Compound, Symmetry, Case, Method, Remark, Result
VPdGa, P-62m, -, r2SCAN meta-GGA, -, magnetic moment 0.66 μB per atom
lanthanum tin germanide LaSn2Ge2, P-3m1, -, r2SCAN meta-GGA, -, "resistivity times mean free path, ρλ (along c) 20.48 10⁻¹⁶ Ω m²"
LiGeP, R3m, -, RPA@r²SCAN, -, formation energy -0.35 eV per atom
zirconium gallium phosphide Zr2GaP, Cmcm, -, HSE06 hybrid DFT, -, volume 18.8 Å³ per atom
Mg4STeSe2, Amm2, -, SevenNet-l3i5 (machine-learned potential), -, formation energy -1.17 eV per atom
WC-type NbN, -, -, OFR2, -, density of states within about 0.2 eV of the Fermi level 0.105 states/eV per atom
CsCa4P2As, P4/mmm, -, r2SCAN meta-GGA, -, electron effective mass 0.54 electron masses
calcium silver gallium silicide CaAgGa2Si, Imm2, lattice parameters set to CaCuGa2Si values, r2SCAN meta-GGA, -, mean distance from the Ag site to its 4 nearest neighbours 2.523 Å
LaYPdGa intermetallic, Amm2, -, MACE-MPA-0 (machine-learned potential), doubtful: it relaxed to a cell whose proportions differ from the given one's by over 8%, lowest optical phonon at the zone centre (negative if imaginary) 73.41 cm⁻¹
potassium lithium sulfide KLiS, P4/nmm, -, GGA-PBEsol, -, bulk modulus 31 GPa
K2CdGeCl6, R3, -, GGA-PBEsol, -, formation energy -1.41 eV per atom
SrInGeH, P3m1, lattice parameters set to SrInSnH values, B3PW91, doubtful, calculated smallest direct gap 0.848 eV